Formula & Symmetry & Theory & Remark & ΔH$_{f}$ [eV per atom] & experimental value \\
\hline
IrCu$_{2}$Ga & P4/mmm & RPA@r2SCAN & - & -0.23 & - \\
CaIn$_{4}$Sb$_{2}$ & C2/m & DFT (r2SCAN) & - & -0.24 & - \\
TiNb$_{2}$Ru$_{3}$ & P4/mmm & MS-PBEl & - & -0.43 & - \\
InGa6N5As2 & R3m & hybrid DFT (HSE06) & doubtful: it includes the strain energy of another functional's geometry & -0.23 & - \\
Sr2Ga3Al4Si & P-4m2 & MACE-MPA-0 (machine-learned potential) & - & -0.31 & - \\
ordered MoGe$_{0.5}$Sn$_{0.5}$ & R-3m & TM & doubtful: it includes the strain energy of another functional's geometry & 0.81 & - \\
beta-platinous iodide & - & DFT (r2SCAN) & - & -0.37 & PtI2 (phase not stated): formation enthalpy -17 kJ/mol (298.15 K) \\
Pb$_{3}$HgTe$_{4}$ & R3m & MACE-MPA-0 (machine-learned potential) & - & -0.23 & - \\
WC-type molybdenum monophosphide & - & DFT (r2SCAN) & - & -0.71 & - \\
BeCd$_{2}$ZnTe$_{4}$ & R3m & SOGGA & - & -0.27 & - \\
Ba2V2O7 & C2/m & r2SCAN+D3(BJ) & - & -2.99 & - \\
AuPd$_{3}$In$_{2}$ & Amm2 & r2SCAN+SOC & - & -0.48 & - \\